{"formula": "HfZr3Nb", "sg": "P-1", "case": "(010) surface, 14.0 Å film", "xc": "HSE06", "work function [eV]": 3.76}
{"formula": "Ba2P (001) surface", "sg": "Fd-3m, No. 227", "case": "13.1 Å slab", "xc": "PBEsol+D3(BJ)-ATM", "work function [eV]": 2.33}
{"formula": "NaCa3Bi2H (100) surface", "sg": "Immm, No. 71", "case": "11.5 Å slab", "xc": "vdW-DF-cx", "work function [eV]": 3.42}
{"formula": "Nb2CN", "sg": "P3m1", "case": "(11-20) surface, 6.2 Å film", "xc": "HISS", "work function [eV]": 3.84}
{"formula": "MnIr2Al4 (0001) surface", "sg": "R-3m, No. 166", "case": "20.1 Å slab", "xc": "PBEsol", "work function [eV]": 4.20}
{"formula": "Ta4Mo3", "sg": "C2/m", "case": "(100) surface, 10.1 Å film", "xc": "PBEsol", "work function [eV]": 4.19}
{"formula": "MoPtNi2 (100) surface", "sg": "I4/mmm, No. 139", "case": "5.6 Å slab", "xc": "HSE06", "work function [eV]": 4.67}
{"formula": "CaPtAl (100) surface", "sg": "Pnma, No. 62", "case": "10.6 Å slab", "xc": "PBEsol", "work function [eV]": 4.14}
{"formula": "Ni2AuSn4 (10-11) surface", "sg": "R-3m, No. 166", "case": "10.9 Å slab", "xc": "r2SCAN+rVV10", "work function [eV]": 4.51}
{"formula": "FePd2O6", "case": "Pt substituting for Pd (PtPd) in a sheet, 1-in-8 replacement", "xc": "LDA", "remark": "doubtful", "work function [eV]": 7.30}
{"formula": "Pt2Au", "sg": "I4/mmm", "case": "(100) surface, 8.4 Å film", "xc": "v2-sregTM", "work function [eV]": 5.17}
{"formula": "LaYRuCu", "sg": "F-43m", "case": "(110) surface, 9.8 Å film", "xc": "WC", "work function [eV]": 2.32}
{"formula": "Ta3In (110) surface", "sg": "P4/mmm, No. 123", "case": "9.6 Å slab", "xc": "r2SCAN+D3(BJ)", "work function [eV]": 4.83}
{"formula": "NiV2Se4 (010) surface", "sg": "C2/m, No. 12", "case": "5.0 Å slab", "xc": "HSE06", "work function [eV]": 5.28}
{"formula": "LaRu2B2", "sg": "Fddd", "case": "(010) surface, 9.1 Å film", "xc": "r2SCAN", "work function [eV]": 3.92}
{"formula": "Pd3In (311) surface", "sg": "Pm-3m, No. 221", "case": "6.0 Å slab", "xc": "PBEsol", "work function [eV]": 4.60}